* O dangling bond (backed by one Si) near the interface of SiO2 on 3C-SiC(001), 3.6 Å into the amorphous SiO2 from interface 1: HSE06 (remark: one site in one model; its depth differs with its charge; this method missed its lab check; includes rebonding) vertical level above valence band of 3C-SiC (charge 0 to -1) 2.55 eV, relaxation energy after the vertical transition (charge 0 to -1) 1.27 eV, mass-weighted displacement ΔQ between the charge states (0/-1) 6.6 amu^½ Å